We ran RPBE on the (011) surface of Sc3Fe4Ge4 (Immm) (slab: large) and found that its ΔE_N (RPBE) is -0.33 eV.
We ran r2SCAN on the La3Ni3Sb4(310) surface (#220) (without spin polarization) and found that its surface energy per unit area is 0.95 J m-2.
When CoRhAs (Pnma) is calculated with r2SCAN, the shear modulus is 63 GPa and the elastic modulus is 172 GPa.
When CdIr2O6 (#162) is calculated with r2SCAN, the shear modulus is 50 GPa and the elastic modulus is 132 GPa.
When Na3CuI4 (#31) is calculated with r2SCAN, the average volume per atom is 39.5 Å³ per atom.
When MgHgZn2Se4 (#121) is calculated with r2SCAN, the bulk modulus B_0 is 57 GPa.
We ran r2SCAN0 on Hf7TcO16 (Fm-3m) and found that its formation energy per atom is -3.50 eV per atom.
We ran r2SCANh on Ba8Sr8PbTi15O48 (Imm2) and found that its computed band gap with SOC is 3.16 eV, its density is 5.79 g/cm³ and its decomposition energy (negative if stable) is 19 meV/atom.
We ran r2SCAN+U on MnH2P2O7 (C2/c) and found that its average volume per atom is 10.8 Å³ per atom.
When the Li2Cu3Ga(02-21) surface (#166) is calculated with r2SCAN, the surface energy per unit area is 1.25 J m-2.
We ran PBEsol on YZr3N4 (#221) and found that its shear modulus is 162 GPa and its elastic modulus is 398 GPa.
We ran derived from HSE06, and from the study of doping limits (r2SCAN+rVV10, against HSE06's band edges) on HgGa4Sb4Te (#160) and found that its energy span from the hole-doping limit to the electron-doping limit is 0.37 eV.